Computed values

We ran TASK on r2SCAN geometries on GaP (F-43m) with 6.25% of the P atoms replaced by Si (1.5×10²¹ cm⁻³) (periodic array of neutral dopants, at the undoped r2SCAN lattice, no spin-orbit coupling) (remark: not checked against measurements) and found that its energy difference between the valence band edge and the Fermi level (E_v − E_F) is 0.300 eV and its E_CBM − E_F is 2.448 eV.
We ran TASK on r2SCAN geometries on AlSb (F-43m) with Mg on 1.56% of the Al sites (2.7×10²⁰ cm⁻³) (periodic array of neutral dopants, at the undoped r2SCAN+rVV10 lattice, no spin-orbit coupling) (remark: not checked against measurements) and found that its Fermi level depth below the valence band maximum (undoped host, rigid-band approximation, same hole concentration) is 0.115 eV and its density of states at E_F with the host bands unperturbed and E_F shifted to give the same hole concentration is 3.5e+21 per eV per cm³.
When GaSb (F-43m) with Ge replacing 1.56% of the Sb atoms (2.7×10²⁰ cm⁻³) (periodic array of neutral dopants, at the undoped r2SCAN+rVV10 lattice, no spin-orbit coupling) is calculated with r2SCAN (remark: not checked against measurements), the energy difference between the valence band edge and the Fermi level (E_v − E_F) is 0.162 eV and the E_CBM − E_F is 0.649 eV.
We ran r2SCAN on Ge (Fd-3m) with V on 0.781% of the Ge sites (3.4×10²⁰ cm⁻³) (periodic array of neutral dopants, at the undoped r2SCAN lattice, no spin-orbit coupling, conduction band edge taken at L) (remark: not checked against measurements) and found that its energy difference between the valence band edge and the Fermi level (E_v − E_F) is 0.177 eV and its E_CBM − E_F is 0.716 eV.
We ran r2SCAN on r2SCAN+rVV10 geometries on 2H-MoSe2 (P63/mmc) with Sb on 2.08% of the Se sites (6.7×10²⁰ cm⁻³) (bulk layered crystal, periodic array of neutral dopants, at the undoped r2SCAN+rVV10 lattice, no spin-orbit coupling) (remark: not checked against measurements) and found that its Fermi level depth below the valence band maximum (undoped host, rigid-band approximation, same hole concentration) is 0.287 eV and its density of states at E_F with the host bands unperturbed and E_F shifted to give the same hole concentration is 3.8e+21 per eV per cm³.
When BAs (F-43m) with C replacing 1.56% of the As atoms (5.7×10²⁰ cm⁻³) (periodic array of neutral dopants, at the undoped r2SCAN lattice, no spin-orbit coupling) is calculated with LAK on r2SCAN geometries (remark: not checked against measurements), the Fermi level depth below the valence band maximum (undoped host, rigid-band approximation, same hole concentration) is 0.249 eV and the density of states at E_F with the host bands unperturbed and E_F shifted to give the same hole concentration is 3.6e+21 per eV per cm³.
When BAs (F-43m) with 3.12% of the B atoms replaced by Be (1.1×10²¹ cm⁻³) (periodic array of neutral dopants, at the undoped r2SCAN lattice, no spin-orbit coupling) is calculated with r2SCAN (remark: not checked against measurements), the hole Fermi energy (E_v − E_F) with the acceptors replaced by host atoms and their holes compensated by jellium is 0.390 eV.
When 2H-WS2 (P63/mmc) with V on 3.12% of the W sites (5.7×10²⁰ cm⁻³) (bulk layered crystal, periodic array of neutral dopants, at the undoped r2SCAN+rVV10 lattice, no spin-orbit coupling) is calculated with HSE06 on r2SCAN+rVV10 geometries (remark: not checked against measurements), the Fermi level depth below the valence band maximum (undoped host, rigid-band approximation, same hole concentration) is 0.382 eV and the density of states at E_F with the host bands unperturbed and E_F shifted to give the same hole concentration is 2.5e+21 per eV per cm³.
We ran r2SCAN on Cd-doped InAlP₂ (P-4m2, 1.4×10²¹ cm⁻³, 12.5% of Al sites substituted) (ordered alloy, periodic array of neutral dopants, at the undoped r2SCAN lattice, no spin-orbit coupling) (remark: not checked against measurements) and found that its hole Fermi energy (E_v − E_F) with the acceptors replaced by host atoms and their holes compensated by jellium is 0.294 eV.
When Be-doped InAlP₂ (P-4m2, 1.4×10²¹ cm⁻³, 12.5% of In sites substituted) (ordered alloy, periodic array of neutral dopants, at the undoped r2SCAN lattice, no spin-orbit coupling) is calculated with LAK on r2SCAN geometries (remark: not checked against measurements), the Fermi level depth below the valence band maximum (undoped host, rigid-band approximation, same hole concentration) is 0.282 eV and the density of states at E_F with the host bands unperturbed and E_F shifted to give the same hole concentration is 9.7e+21 per eV per cm³.
We ran HSE06 on r2SCAN+rVV10 geometries on 2H-MoS₂ (P63/mmc) with a substitutional As_S density of 5.8×10²⁰ cm⁻³ (1.56% of the S sublattice) (bulk layered crystal, periodic array of neutral dopants, at the undoped r2SCAN+rVV10 lattice, no spin-orbit coupling) (remark: not checked against measurements) and found that its Fermi level depth below the valence band maximum (undoped host, rigid-band approximation, same hole concentration) is 0.343 eV and its density of states at E_F with the host bands unperturbed and E_F shifted to give the same hole concentration is 2.7e+21 per eV per cm³.
We ran TASK on r2SCAN geometries on In-doped Si (Fd-3m, 3.9×10²⁰ cm⁻³, 0.781 at.% substitutional In) (periodic array of neutral dopants, at the undoped r2SCAN lattice, no spin-orbit coupling) (remark: not checked against measurements) and found that its hole Fermi energy (E_v − E_F) with the acceptors replaced by host atoms and their holes compensated by jellium is 0.187 eV.
We ran LAK on r2SCAN geometries on InAlP₂ (space group P-4m2) in which Mg replaces 3.12% of the Al atoms (3.4×10²⁰ cm⁻³) (ordered alloy, periodic array of neutral dopants, at the undoped r2SCAN lattice, no spin-orbit coupling) (remark: not checked against measurements) and found that its hole Fermi energy (E_v − E_F) with the acceptors replaced by host atoms and their holes compensated by jellium is 0.141 eV.
We ran r2SCAN on BP (F-43m) with C on 6.25% of the P sites (2.7×10²¹ cm⁻³) (periodic array of neutral dopants, at the undoped r2SCAN lattice, no spin-orbit coupling) (remark: not checked against measurements) and found that its Fermi level depth below the valence band maximum (undoped host, rigid-band approximation, same hole concentration) is 0.552 eV and its density of states at E_F with the host bands unperturbed and E_F shifted to give the same hole concentration is 7.8e+21 per eV per cm³.
We ran LAK on r2SCAN geometries on InP (F-43m) with 6.25% of the In atoms replaced by Hg (1.2×10²¹ cm⁻³) (periodic array of neutral dopants, at the undoped r2SCAN+rVV10 lattice, no spin-orbit coupling) (remark: not checked against measurements) and found that its Fermi level depth below the valence band maximum (undoped host, rigid-band approximation, same hole concentration) is 0.258 eV and its density of states at E_F with the host bands unperturbed and E_F shifted to give the same hole concentration is 7.5e+21 per eV per cm³.
We ran r2SCAN on AlAs (F-43m) with 6.25% of the Al atoms replaced by Be (1.4×10²¹ cm⁻³) (periodic array of neutral dopants, at the undoped r2SCAN lattice, no spin-orbit coupling) (remark: not checked against measurements) and found that its hole Fermi energy (E_v − E_F) with the acceptors replaced by host atoms and their holes compensated by jellium is 0.227 eV.